Q: What does DFT (r2SCAN) give for an orthorhombic Li2 Si1(210) slab (Pnma, No. 62) (remark: perhaps lowered by a distortion)?
A: The surface energy is 0.45 J/m2.

Q: What does DFT (r2SCAN) give for orthorhombic Ag1 Sc1 Te4 V2 (Pmna, No. 53)?
A: The bulk modulus is 64 GPa.

Task: estimate the r2SCAN+rVV10 result for K2Nd3Te2Se2S (R3m).
Answer: lowest optical vibration at Γ 32 cm⁻¹ and highest vibration at Γ, without the longitudinal shift 241 cm⁻¹

Task: estimate the r2SCAN+rVV10 result for monoclinic In1 S6 Sb3 (C2/m, No. 12).
Answer: volume 24.0 Å³/atom

Task: estimate the r2SCAN+rVV10 result for tetragonal K2 Mn1 O7 V2 (P4₂/mnm, No. 136).
Answer: net moment 0.00 μB/atom

Q: What does DFT (r2SCAN) give for tetragonal Cu3 Ge1 Pt4 (I4/mmm, No. 139)?
A: The density is 15.77 g/cm³, the energy above competing phases is 6 meV/atom, the cohesive energy is 5.06 eV/atom and the states at Fermi level is 0.34 per eV per atom.

Q: What does DFT (r2SCAN) give for rhombohedral O2 Pd1 V1 (R-3m, No. 166)?
A: The energy of formation is -1.81 eV/atom.

Q: What does r2SCANh give for triclinic Cr4 Ge1 O18 Ti5 (P1, No. 1)?
A: The energy of formation is -2.87 eV/atom.

Q: What does DFT (r2SCAN) give for TiNbRu2 (Fm-3m)?
A: The volume is 15.1 Å³/atom.

Q: What does an optimally tuned hybrid (PBE-based) give for monoclinic Ga3 Mo2 Se11 W2 (C2, No. 5)?
A: The tuned share of exact exchange at short range is 4.8 % and the spread of the Wannier function that it's tuned on is 4.33 Å².

Q: What does r2SCAN+rVV10 give for a hexagonal ordered W₀.₅Mo₀.₅Te₂(11-28) slab (P-6m2, No. 187) (remark: perhaps lowered by a distortion)?
A: The surface energy is 0.79 J/m2.

Q: What does DFT (r2SCAN) give for Hf2RhPt (Cmcm)?
A: The energy of formation is -1.08 eV/atom.